First-principles data

Mg2Sc2Pt3 (space group R-3m), (10-11) surface, 11.6 Å film by DFT-PBEsol -> workfunction 3.03 eV
(110)-oriented MnP-type palladium monosilicide surface, d_slab = 5.8 Å by DFT (r2SCAN) -> workfunction 4.77 eV
NbW2Mo2S10 (niobium tungsten molybdenum sulfide) (space group Cm), 2D sheet, 1L by DFT (LDA) -> workfunction 6.09 eV
V-Ru-Fe compound V5Ru2Fe (space group I4/mmm), (100) surface plane, d_slab = 4.1 Å by hybrid DFT (HSE06) -> workfunction 4.52 eV
Mg-Pd-Sn compound Mg2PdSn2, thin film exposing the (101) face, film thickness ~9 Å, plane indexed on the ordered lattice, Zn replacing the outermost Mg atoms by DFT (r2SCAN) -> workfunction 4.10 eV
Pd5In2Ge (space group Pbam), (100) surface, 8.4 Å film by r2SCAN+SOC -> workfunction 4.50 eV
Y3PdZn2 (space group P4/mmm), (110) surface, 7.5 Å film by DFT (r2SCAN) -> workfunction 3.41 eV
(100)-oriented Hg2SeTe surface (space group P-4m2), d_slab = 20.2 Å by DFT (LDA) -> workfunction 5.11 eV
kotulskite (palladium monotelluride) (space group P63/mmc), (10-10) surface plane, d_slab = 7.2 Å by hybrid DFT (HSE06) (remark: doubtful) -> workfunction 4.92 eV
Y-Ag-Cu-In compound YAgCuIn (space group F-43m), (110) surface plane, d_slab = 9.5 Å by mTASK -> workfunction 3.21 eV
Fe-Pd-Ni compound FePdNi4 (space group C2/m), (110) surface plane, d_slab = 9.6 Å by DFT (LDA) -> workfunction 4.65 eV
(010)-oriented W2GeSi3 surface (space group P21/m), d_slab = 9.1 Å by hybrid DFT (HSE06) -> workfunction 4.37 eV
(11-20)-oriented Hf4SbAsP2 surface (space group P-6m2), d_slab = 3.7 Å by DFT-PBEsol -> workfunction 4.65 eV
Au6Cu5In (space group P2/m), (001) surface, 19.9 Å film by hybrid DFT (HSE06) (remark: doubtful: the differences between the cells may be largely numerical noise or rounding) -> workfunction 4.87 eV
(11-20)-oriented In2TeSe surface (space group R-3m), d_slab = 8.5 Å by DFT-PBEsol -> workfunction 4.25 eV
V-Pd compound V5Pd7 (space group C2/m), (110) surface plane, d_slab = 10.3 Å by DFT (r2SCAN) -> workfunction 4.62 eV
Y3Pd2 (space group P4/mbm), (100) surface, 11.5 Å film by MS-PBEl -> workfunction 3.19 eV
Pt2SSe3, arsenic substitutional on selenium (site 2 of 2) in a sheet, sublattice concentration 1/12 by r2SCAN+SOC (remark: doubtful) -> workfunction 5.59 eV
Pt3GeBi5, thin film exposing the (10-10) face, film thickness ~11 Å, plane indexed on the ordered lattice, Sb replacing the outermost Bi atoms by DFT-PBEsol -> workfunction 4.57 eV
YbFe4Ge2 (ytterbium iron germanide) (space group P42/mnm), (100) surface plane, d_slab = 3.5 Å by hybrid DFT (HSE06) (remark: doubtful) -> workfunction 4.40 eV
V4N3 (space group I4/mmm), (100) surface, 10.1 Å film by DFT-PBEsol -> workfunction 3.63 eV
In8Sn (space group I4/mmm), (110) surface, 13.6 Å film by DFT (r2SCAN) -> workfunction 4.10 eV
CsPo (space group P63/mmc), (11-20) surface, 9.3 Å film by PBEsol+D3 (remark: doubtful) -> workfunction 2.97 eV
Ta-Nb-W compound TaNb2W8 (space group C2/m), (001) surface plane, d_slab = 6.9 Å by DFT-PBEsol -> workfunction 3.95 eV